First-principles data

formula & space group & case & theory & remark & formation energy relative to that of N's most stable site (extreme Ti-rich limit, where a native defect costs no energy) [eV] & formation energy relative to that of N's most stable site (extreme Si-rich limit, where a native defect costs no energy) [eV] & formation energy relative to that of N's most stable site (chemical potentials midway between their two extremes) [eV] \\
\hline
titanium disilicide (TiSi$_{2}$) & Cmcm, no. 63 & pair made of N at an interstitial site and a Si vacancy (N$_\text{i}$–V$_\text{Si}$), vacancy on the 4c Si site whose nearest neighbor is Si at 2.51 Å, in a hole beside the vacant site & RPBE & not checked against measurements & 0.22 & 1.56 & 0.22 \\